Simulation summary

Q: What does DFT (LDA) give for tetragonal ZnCuS$_2$ (P$\bar{4}$m2)?
A: The bulk modulus is 92 GPa.

Task: estimate the PET-OMat-S (machine-learned potential) result for tetragonal Ba$_2$Ni$_3$PdP$_8$ (P$\bar{4}$m2) (remark: doubtful: the cell is unstable against strain in DFT).
Answer: bulk modulus 97 GPa

Task: estimate the PET-OMAD-S (machine-learned potential) result for monoclinic Y$_2$VIrRh$_2$ (C2/m).
Answer: bulk modulus 155 GPa

Task: estimate the DFT-PBEsol result for orthorhombic YZr$_5$Zn$_6$ (Immm).
Answer: bulk modulus 107 GPa